Calculated properties

* tetragonal Ge$_{3}$C (#115), (100)-oriented surface, film thickness 5.4 Å: PBEsol surface energy 1.10 J m⁻²